1. Sc5CuAg4 (P4/mmm, no. 123): r2SCAN meta-GGA (remark: metallic, and in good metals electrons carry most of the heat) bulk over shear modulus 2.49, longitudinal sound speed 4.73 km/s, transverse sound speed 2.42 km/s, mean sound speed 2.71 km/s, Debye temperature 301 K, minimum lattice thermal conductivity 0.74 W/(m K)